Simulation summary

With r2SCAN+rVV10, we obtain for the RP-type layered perovskite Ba₄Ti₃O₁₀ ((001) film at -2% biaxial strain, space group Fmm2) (remark: not checked against measurements) an effective number of nearest neighbors around Ti of 5.9, a largest deviation of Ti from its ideal lattice site of 0.06 Å and a largest deviation of O from its ideal lattice site of 0.12 Å.
With optB88-vdW//rev-vdW-DF2, we obtain for an adsorbed Mo atom on the Si-terminated Mo₃Si(110) surface precovered with 5.9 F atoms/nm² (1.35 nm² cell) (remark: the same calculation in rev-vdW-DF2 missed its lab check on clean surfaces) a formation energy relative to Mo(s) of 1.32 eV and a change in adsorbate binding energy from the clean surface (positive = weakened, negative = strengthened) of 0.13 eV.
With HSE06, we obtain for the F_{O}–Ti_{Hf} center in hafnon (hafnium orthosilicate) (in its lowest form at each charge) (remark: the supercell may bias an open shell's anisotropy; not checked against measurements) a defect level E(0/-1) − E_v, hydrostatic strain with ΔV/V₀ = -1.5% of 5.960 eV, a defect level E(0/-1) − E_v, hydrostatic strain with ΔV/V₀ = +1.5% of 5.666 eV, a (0/-1) charge transition level above the VBM at -2% biaxial strain in the (001) plane of 6.120 eV, a (0/-1) charge transition level above the VBM at +2% biaxial strain in the (001) plane of 5.510 eV, a Fermi level above E_V at which the stable charge state changes between 0 and -1, for the lowest-energy defect orientation at -1% strain under uniaxial stress along [100] of 5.892 eV and a Fermi level above E_V at which the stable charge state changes between 0 and -1, for the lowest-energy defect orientation at +1% strain under uniaxial stress along [100] of 5.746 eV.
With TASK on r2SCAN+rVV10 geometries, we obtain for a short-circuited Pt(111)/wurtzite Al₀.₆₇Sc₀.₃₃N(0001)/Pt(111) capacitor (8 cation planes thick, ordered alloy with zigzag chains of the rarer cation, fcc Pt strained to fit the film, abrupt single-domain model, with Ru in place of the metal of the electrode's first plane at its top interface) (remark: not checked against measurements; an electrode reconstructed) an interface-averaged electron Schottky barrier in the up-polarized state minus that in the down-polarized state of -0.09 eV.
Calculations on Ga on Si's site next to Sc on Si's site in 4H-SiC [P63mc] (4H polytype, charge -1, spin 1/2, on the hexagonal site of Si and the quasi-cubic site of Si, about Cs symmetry, nucleus: Sc with 4 C at 2.10 to 2.17 Å, part of the defect, 2.12 Å from the atom with the most spin) with PBEsol on HSE06 geometries yield a Voronoi spin population of the atom of 0.101 electrons.
Calculations on a Sr_{Ga} center in β-gallium(III) oxide (octahedral Ga site, charge -1, no free-carrier scattering, 1e20 defects/cm³) with r2SCAN + T-matrix and Boltzmann transport (remark: this method missed its lab check on dopants that give free carriers; the defect's scattering is probably a little low) yield a mode-averaged phonon-defect scattering rate at ν = 1.5 THz of 7.2 ns⁻¹, a mode-averaged phonon-defect scattering rate at ν = 2 THz of 110 ns⁻¹, a mode-averaged phonon-defect scattering rate at ν = 3 THz of 78 ns⁻¹, a mode-averaged phonon-defect scattering rate at ν = 4 THz of 92 ns⁻¹ and a mode-averaged phonon-defect scattering rate at ν = 6 THz of 74 ns⁻¹.
With B3LYP-D4/C-PCM, we obtain for the first transition state in the aqueous cleavage of the Si-H bond of SiH2(OH)-H by HF (3 further explicit waters, etchant at 1 mol/L, associative path; at this point: Si-F forms and 2 H transfers) a Si–H distance to the leaving group of 1.485 Å, a modulus of the imaginary frequency ω_i of 569 cm⁻¹, a silicon–fluorine separation along the forming bond of 1.918 Å and a bond angle between the attacking and departing groups of 88 °.
Calculations on Sc at the Σ3 (110) twist grain boundary in bcc Mo (1.19 solute atoms per nm²) with r2SCAN (remark: this method missed its lab check; the solute's site lies off the boundary plane) yield a segregation energy at the most favorable segregation site, referenced to the lowest-energy bulk Mo site (negative means segregation is favorable) of 0.12 eV.
Calculations on the reaction Me-amd* → CH3CNCH3* + CH3N* on Co/Si-terminated CoSi2(110) (Me-amd: N,N'-dimethylacetamidinate) with RPBE//rev-vdW-DF2 yield an intrinsic activation energy of the surface step, from the adsorbed reactant of 1.02 eV.
Calculations on the gas-phase MoH₃Cl₂ + AlH₃ ligand-exchange product complex before dissociation into MoH₄Cl and AlH₂Cl (doublet) with ωB97X-D3(BJ) yield a Mo-Cl internuclear distance for the bond broken in going from reactants to products of 4.14 Å, a MBO(Mo–Cl) for the bond broken during the reaction of 0.03, an Al-H internuclear distance for the bond broken in going from reactants to products of 2.14 Å, a MBO(Al–H) for the bond broken during the reaction of 0.13, a r(Mo–H) for the bond made in the reaction of 1.66 Å and a Mayer bond order of the new Mo–H bond made by the reaction of 0.79.
Calculations on the gas-phase dissociative electron attachment e⁻ + Mn(NH2)(CO)3 → Mn(CO)3 + NH2⁻ with ωB97M-V//ωB97X-D3(BJ) (remark: not checked against measurements; unsure, as CCSD(T) disagrees; the double hybrid and the other functionals disagree) yield an E_th (thermochemical, 0 K) of 2.62 eV.
Calculations on an O atom (bonded to 1 In and 2 Ga; 3.32 Å from the defect) at an O vacancy (charge +2; the missing O was bonded to 2 In, 1 Ga and 1 Zn; nearest metals Ga at 1.6 Å, Zn at 1.9 Å, In at 2.5 Å, In at 2.7 Å and In at 3.3 Å) in amorphous phase of In-Ga-Zn-O with 2:1:2 cation stoichiometry with r2SCAN (remark: such values missed their lab check; a learned potential made the glass; includes a lasting rearrangement of the glass) yield a C_Q (e²qQ/h) of ¹⁷O of 5.62 MHz and an asymmetry parameter η of the electric field gradient tensor of 0.22.
Calculations on the reaction Si (second layer) + Ge (top layer) → Si (top layer) + Ge (second layer) (direct exchange between the top two layers; the two bonded atoms swap places directly, with no adatom or vacancy to help) on clean Si(001)-(2×1) with a top layer of Ge (2.36 nm² cell) with rev-vdW-DF2//r2SCAN+rVV10 (remark: not checked against measurements) yield an E_act, greatest rise from an energy minimum to a first-order saddle point of 1.45 eV and a reverse activation barrier, largest minimum-to-saddle rise of 1.07 eV.
With HISS, we obtain for a V_O carrying 2 extra F atoms near the amorphous HfO₂/single-layer WS₂ interface (1.1 Å into the amorphous HfO2 from interface 1) (remark: one site in one model; the defect moves or rebonds away from this site; a lower structure may be missing; not checked against measurements) an E_pass with F₂ molecules, E_F at midgap of monolayer WS₂, negative means exothermic of -7.10 eV and a passivation reaction energy (negative if exothermic) from 2 HF, releasing H2 (Fermi level at mid-gap of monolayer WS2) of -1.02 eV.
With transition-state theory on rev-vdW-DF2//r2SCAN+rVV10, we obtain for the reaction CH3* + H* → CH4(g) (recombinative desorption) at two top atoms that face each other across a trough (Al-CH3 and As-H) on (110) surface of AlAs, otherwise clean (1.36 nm² cell) (remark: r2SCAN+rVV10 missed its lab check on barriers) a log₁₀[k(400 °C)/s⁻¹] for the barrier-crossing step of 4.6, a log₁₀[k(550 °C)/s⁻¹] for the barrier-crossing step of 5.9 and a log₁₀[k(700 °C)/s⁻¹] for the barrier-crossing step of 6.8.
Calculations on gaseous RhCp(vtms) (name: (cyclopentadienyl)(vinyltrimethylsilane)rhodium) with G0W0@ωB97X-D3(BJ)//ωB97X-D3(BJ) (remark: not checked against measurements) yield a binding energy of the occupied level numbered 25 from the HOMO, degenerate sets counted once of 23.4 eV and a binding energy of the occupied level numbered 26 from the HOMO, degenerate sets counted once of 26.9 eV.